Crystal, Symmetry, Method, Volume [Å³ per atom]
NaAlTe2, I-42d, r²SCAN, 33.9